First-principles data

When Sc$_{3}$C$_{2}$F (P$\bar{3}$m1, trigonal) is calculated with DFT-PBEsol, the computed E$_{g}$^dir is 0.335 eV.
When SrH$_{4}$As$_{2}$O$_{8}$ (P$\bar{1}$, triclinic) is calculated with DFT-PBEsol, the computed E$_{g}$^dir is 3.869 eV.
When PbGeO$_{2}$ (P4/nmm, tetragonal) is calculated with DFT-PBE, the computed E$_{g}$^dir is 1.667 eV.
When Nb$_{2}$O$_{5}$ (P2/m, monoclinic) is calculated with DFT-PBEsol, the computed E$_{g}$^dir is 2.542 eV. When Nb2O5 (orthorhombic, Pbam) is measured, the band gap is 3.5 eV.
We ran HSEsol on In$_{2}$GaPAs$_{2}$ (P3m1, trigonal) (uniaxially strained by +3% along [0001]) and found that its computed E$_{g}$^dir is 0.413 eV.
When WMo$_{3}$S$_{8}$ (Pmm2, orthorhombic) is calculated with GFN1-xTB (tight binding) (remark: doubtful: it relaxed to a cell whose proportions differ from the given one's by over 8%), the computed E$_{g}$^dir is 1.249 eV.
When Ga3AlP2As2 (Pmm2) (+2% uniaxial strain along [001]) is calculated with DFT-PBEsol, the computed E$_{g}$^dir is 0.977 eV.
When calcite (CaCO$_{3}$) is calculated with WC, the computed E$_{g}$^dir is 4.977 eV.
We ran HSE06@PBE on Al$_{5}$Ga$_{3}$N$_{8}$ (P$\bar{4}$, tetragonal) (under biaxial strain of -3.6% in the (100) plane) and found that its computed E$_{g}$^dir is 4.428 eV.
When Pb$_{2}$ZrTiO$_{6}$ (Amm2, orthorhombic) is calculated with DFT-PBEsol, the computed E$_{g}$^dir is 2.200 eV.
We ran PBE0@PBE on Cd$_{4}$SSe$_{3}$ (Pm, monoclinic) and found that its computed E$_{g}$^dir is 2.264 eV.
We ran mBJ on H2CdO2 (Cm) (+1% uniaxial strain along [100]) and found that its computed E$_{g}$^dir is 4.144 eV.